We ran r2SCAN shifted to the HSE06 gap on BaF<sub>5</sub>Lu (space group C2/c) and found that its refractive index at long wavelengths is 1.55, its electronic permittivity is 2.41, its refractive index at 589 nm is 1.56, its birefringence at long wavelengths is 0.015, its birefringence at 589 nm is 0.015 and its Abbe number is 100.
We ran r2SCAN+U shifted to the HSE06 gap on Cl<sub>6</sub>MgMnNa (space group C2/c) and found that its refractive index at long wavelengths is 1.84, its electronic permittivity is 3.38, its refractive index at 589 nm is 1.89, its birefringence at long wavelengths is 0.237, its birefringence at 589 nm is 0.415 and its onset of direct absorption at 1 per μm is 1.88 eV.
When Cs<sub>2</sub>O<sub>8</sub>PdS<sub>2</sub> (space group P-1) is calculated with DFT (r2SCAN), the energy of formation is -1.63 eV per atom.
When HoCuW2O8 (space group P2/c) is calculated with DFT (r2SCAN), the elastic constant (C11) is 241 GPa, the elastic constant (C12) is 72.7 GPa, the elastic constant (C13) is 113 GPa, the elastic constant (C22) is 120 GPa, the elastic constant (C23) is 74.4 GPa and the elastic constant (C33) is 215 GPa.